Calculated properties

Within HISS, RuPt9Mg2 (P4/mmm) is found to have a calculated band gap of 0.00 eV. Within DFT (PBEsol), IrCuCdGa (I-4m2) (on the lattice of IrCuZnGa) is found to have a density of states within about 0.2 eV of the Fermi level of 0.312 states/eV per atom and a mean Fermi velocity of 7.318 10⁵ m/s. In experiments on In2Ge2O7 (C2/m) at ambient pressure, the band gap is 4.43 eV. In2Ge2O7 (C2/m) (at 9 GPa) was studied in evGW0@r2SCAN, where its calculated band gap equals 4.83 eV. Within RPA@r2SCAN, NbRh2Co (P4/mmm) (remark: doubtful: it includes the strain energy of another functional's geometry) is found to have a formation energy of -0.38 eV/atom. MnV2Ti (Fm-3m) was studied in MS0 (remark: doubtful: a missing or small moment may come from starting with too little spin, or none), where its volume equals 13.0 Å³/atom. Within r2SCAN meta-GGA, GaLaN2 (P3121) (-2.4% uniaxial strain along [0001]) is found to have a mean electron effective mass of 1.14 m_e. InB2NAs2 (P3m1) was studied in DFT (PBEsol), where its formation energy equals 0.12 eV/atom. Within HSE06+D3, C20H14S2 (P21/c) (at 3 GPa) is found to have a lattice constant a of 13.26 Å, a lattice constant b of 6.902 Å, a lattice constant c of 6.877 Å, a density of 1.696 g/cm³, a mean distance to the nearest neighbour of 1.199 Å and a shortest distance from C to its first shell of neighbours of 1.079 Å. Hg3MnSe4 (P-43m) was studied in DFT-LDA, where its formation energy equals -0.16 eV/atom. Within OFR2, Sc2Sb2Se3Te3 (Imm2) (remark: doubtful) is found to have a density of states within about 0.2 eV of the Fermi level of 0.489 states/eV per atom. Within MS-B86bl, MnLiRb2H6 (P-3m1) is found to have a net magnetic moment of 0.20 μB/atom. Within SCAN, Co3Fe2Ge (P-3m1) is found to have a formation energy of -0.30 eV/atom.